Within HSE06-D3(BJ)//r2SCAN+rVV10, the etch step (*O)SiCl3 + HCl(g) → *OH + SiCl4(g) (HCl breaking the last Si-O back bond; once the site has reacted with 2 HCl) on SiO₂(101) surface in the α-cristobalite phase with a silanol number of 4.9 OH/nm² (single silanols) (periodic slab with a lateral area of 1.63 nm²) (remark: r2SCAN+rVV10 missed its lab check on barriers) is found to have an activation energy E_a with respect to the adsorbed reactant state of 1.91 eV, an E(TS) − E(separated reactants) of 1.41 eV and a transition-state energy relative to the adsorbed products of 1.33 eV.